DFT results

When tetragonal RuAl2 (I4/mmm, No. 139) (+0.75% isotropic strain within the (100) plane) is calculated with r2SCAN, the strain energy is 1.614 meV atom⁻¹ and the average in-plane stress (σxx + σyy)/2 (tensile > 0) is 2.602 GPa. When trigonal AuPbBi (P3m1, No. 156) (-1% isotropic strain within the (0001) plane) is calculated with r2SCAN (remark: doubtful), the strain energy is 1.076 meV atom⁻¹. When hexagonal CoNi5 (P-62m, No. 189) (+1% isotropic strain within the (0001) plane) is calculated with EAM (force field), the strain energy is 2.587 meV atom⁻¹ and the average in-plane stress (σxx + σyy)/2 (tensile > 0) is 3.610 GPa. When orthorhombic MoNiAg2Al6 (Amm2, No. 38) (under uniaxial strain of -3% in the [100] direction) is calculated with PET-MAD-S 1.6 (machine-learned potential), the strain energy is 7.208 meV atom⁻¹ and the σ (uniaxial, tension positive) is -4.567 GPa. When monoclinic Cd3Hg2Se2Te3 (Cm, No. 8) (+0.8% isotropic strain within the (001) plane) is calculated with MACE-MPA-0 (machine-learned potential), the strain energy is 0.955 meV atom⁻¹ and the average in-plane stress (σxx + σyy)/2 (tensile > 0) is 0.551 GPa. We ran PET-OMat-S+D3(BJ) (machine-learned potential) on monoclinic YAlCl6 (C2, No. 5) (+1% isotropic strain within the (001) plane) and found that its strain energy is 1.006 meV atom⁻¹ and its average in-plane stress (σxx + σyy)/2 (tensile > 0) is 0.603 GPa. We ran PET-MAD-S 1.6 (machine-learned potential) on cubic K2SnCl6 (Fm-3m, No. 225) (-2.25% axial strain along [110] at fixed cross-section) and found that its strain energy is 1.497 meV atom⁻¹ and its σ (uniaxial, tension positive) is -0.836 GPa. When Ta3N5 (Cmcm) (+4.5% shear strain between [001] and [010]) is calculated with r2SCAN, the strain energy is 10.10 meV atom⁻¹ and the τ_shear is 5.578 GPa. When rhombohedral GaBPAs (R3m, No. 160) (-1.2% isotropic strain within the (0001) plane) is calculated with r2SCAN, the strain energy is 3.866 meV atom⁻¹ and the average in-plane stress (σxx + σyy)/2 (tensile > 0) is -3.077 GPa. When rhombohedral MgPd4O8 (R-3m, No. 166) (sheared by +1.2% between the [11-20] and [1-100] axes) is calculated with PBEsol, the strain energy is -8.793 meV atom⁻¹ and the τ_shear is -3.411 GPa. When monoclinic SnGeS2Se2 (Cm, No. 8) (-1% isotropic strain within the (100) plane) is calculated with PET-MAD-S 1.6+D3(BJ) (machine-learned potential), the strain energy is 2.273 meV atom⁻¹ and the average in-plane stress (σxx + σyy)/2 (tensile > 0) is -1.637 GPa. When rhombohedral Y4HfZr3O14 (R-3m, No. 166) (+1.5% isotropic strain within the (0001) plane) is calculated with PET-OMat-S (machine-learned potential), the strain energy is 5.402 meV atom⁻¹ and the average in-plane stress (σxx + σyy)/2 (tensile > 0) is 4.225 GPa. We ran PET-OMat-S (machine-learned potential) on orthorhombic Ta3Mo5 (Imm2, No. 44) (+1% isotropic strain within the (100) plane) and found that its strain energy is 4.126 meV atom⁻¹ and its average in-plane stress (σxx + σyy)/2 (tensile > 0) is 3.950 GPa. We ran PET-OMAD-S (machine-learned potential) on chalcopyrite CuInSe2 (I-42d, No. 122) (sheared by +1.8% between the [001] and [100] axes) and found that its strain energy is 0.769 meV atom⁻¹ and its τ_shear is 0.553 GPa. When orthorhombic Zr3NiO (Cmcm, No. 63) (under uniaxial strain of +1% in the [100] direction) is calculated with PET-MAD-S 1.6 (machine-learned potential), the strain energy is 0.861 meV atom⁻¹ and the σ (uniaxial, tension positive) is 1.723 GPa. We ran SevenNet-l3i5 (machine-learned potential) on tetragonal BaMn2Ge2 (I4/mmm, No. 139) (+2% equibiaxial strain in (001), other strain components zero) (remark: doubtful: it relaxed to a cell whose proportions differ from the given one's by over 8%) and found that its strain energy is 5.582 meV atom⁻¹ and its average in-plane stress (σxx + σyy)/2 (tensile > 0) is 1.814 GPa. We ran PET-OMat-S (machine-learned potential) on LaSm3N4 (Pm-3m) (-2.4% uniaxial strain along [110]) and found that its strain energy is 6.891 meV atom⁻¹ and its σ (uniaxial, tension positive) is -5.516 GPa. When monoclinic RuO4 (C2/c, No. 15) (+1% isotropic strain within the (001) plane) is calculated with PET-MAD-S 1.6+D3(BJ) (machine-learned potential), the strain energy is 0.240 meV atom⁻¹ and the average in-plane stress (σxx + σyy)/2 (tensile > 0) is 0.247 GPa. When tetragonal Pd20AgAu3 (I4/mmm, No. 139) (under uniaxial strain of +0.8% in the [110] direction) is calculated with PET-OMat-S (machine-learned potential), the strain energy is 0.168 meV atom⁻¹ and the σ (uniaxial, tension positive) is 0.421 GPa. We ran PBEsol on monoclinic Zn3CdHgSeTe4 (Pm, No. 6) (+3% axial strain along [010] at fixed cross-section) and found that its strain energy is 5.045 meV atom⁻¹ and its σ (uniaxial, tension positive) is 2.019 GPa. We ran MACE-MPA-0 (machine-learned potential) on trigonal Y2Pt3PdAl2 (P3m1, No. 156) (under uniaxial strain of -0.5% in the [0001] direction) and found that its strain energy is 0.207 meV atom⁻¹ and its σ (uniaxial, tension positive) is -0.693 GPa. We ran r2SCAN on trigonal Hg3Zn5S6Se2 (P3m1, No. 156) (+1.6% isotropic strain within the (0001) plane) and found that its strain energy is 3.699 meV atom⁻¹ and its average in-plane stress (σxx + σyy)/2 (tensile > 0) is 1.669 GPa. We ran PET-OMat-S (machine-learned potential) on monoclinic Ag5Se2Cl (C2/m, No. 12) (+2.4% equibiaxial strain in (001), other strain components zero) and found that its strain energy is 7.333 meV atom⁻¹ and its average in-plane stress (σxx + σyy)/2 (tensile > 0) is 2.062 GPa. When monoclinic Bi4Te4SeS (P2/m, No. 10) (-2.25% axial strain along [010] at fixed cross-section) is calculated with r2SCAN+D3(BJ), the strain energy is 4.224 meV atom⁻¹ and the σ (uniaxial, tension positive) is -1.865 GPa. We ran PBEsol on CsPdO6Br (P312) (+1.5% biaxial strain in the (11-20) plane) and found that its strain energy is 2.041 meV atom⁻¹ and its average in-plane stress (σxx + σyy)/2 (tensile > 0) is 1.410 GPa. We ran r2SCAN on rhombohedral MgHg4S2Se3 (R3m, No. 160) (-2.25% equibiaxial strain in (0001), other strain components zero) and found that its strain energy is 11.02 meV atom⁻¹ and its average in-plane stress (σxx + σyy)/2 (tensile > 0) is -2.925 GPa. When trigonal Pt2Ni3Pb4 (P3m1, No. 156) (-0.75% isotropic strain within the (0001) plane) is calculated with SevenNet-0 (machine-learned potential), the strain energy is 1.007 meV atom⁻¹ and the average in-plane stress (σxx + σyy)/2 (tensile > 0) is -1.093 GPa. When orthorhombic Zr2TiV6Mn3 (Immm, No. 71) (under uniaxial strain of +0.5% in the [001] direction) is calculated with MACE-MPA-0 (machine-learned potential), the strain energy is 0.228 meV atom⁻¹ and the σ (uniaxial, tension positive) is 1.008 GPa. When chalcopyrite AgGaTe2 (under uniaxial strain of +1% in the [110] direction) is calculated with PBEsol, the strain energy is 0.451 meV atom⁻¹ and the σ (uniaxial, tension positive) is 0.501 GPa. We ran rVV10 on C20H16Br2 (P-1) (+0.8% biaxial strain in the (001) plane) and found that its strain energy is 0.095 meV atom⁻¹ and its average in-plane stress (σxx + σyy)/2 (tensile > 0) is 0.194 GPa. When tetragonal GeSnTe2 (P4/mmm, No. 123) (sheared by +3% between the [001] and [110] axes) is calculated with PBEsol, the strain energy is 1.727 meV atom⁻¹ and the τ_shear is 0.658 GPa. We ran PBEsol on rhombohedral RbKSrCr2O8 (R3m, No. 160) (+4.5% isotropic strain within the (0001) plane) and found that its strain energy is 12.69 meV atom⁻¹ and its average in-plane stress (σxx + σyy)/2 (tensile > 0) is 2.757 GPa.